| crystal | symmetry | case | functional | result |
|---|---|---|---|---|
| WFe | Cmmm, orthorhombic | ε$_{biax}$ = -3.6% in the (001) plane | DFT-LDA | density of states within about 0.4 eV of the Fermi level 0.832 states/eV per atom; largest spin moment on one atom 1.869 μB |
| ordered GeS$_{0.25}$Te$_{0.25}$Se$_{0.5}$ | #6 | -1.5% equibiaxial strain in (001) | PBE0@PBE | calculated band gap 1.60 eV |
| Bi4PO4I | C2/m | +1% biaxial strain in the (010) plane | SevenNet-l3i5 (machine-learned potential) | energy relative to the unstrained cell 1.038 meV/atom; mean in-plane stress, positive in tension 0.799 GPa |
| YInAlN$_{3}$ | P4mm, tetragonal | - | PET-OMat-S (machine-learned potential) | formation energy -0.71 eV per atom |
| Hf2Zr3S10 | I4/mmm | - | MACE-MPA-0 (machine-learned potential) | lowest optical phonon at the zone centre (negative if imaginary) -69.93 cm⁻¹ |
| YTi$_{4}$Cu$_{3}$O$_{12}$ | Im$\bar{3}$, cubic | -0.8% uniaxial strain parallel to [111] | CHGNet 0.3.0 (machine-learned potential) | volume 10.4 Å³ per atom |
| Co2AgPd2Si5 | P4mm | - | r2SCAN meta-GGA | volume 13.2 Å³ per atom |
| InGaP$_{2}$ | P3m1, trigonal | under 6 GPa pressure | PET-MAD-S 1.6 (machine-learned potential) | volume 21.4 Å³ per atom |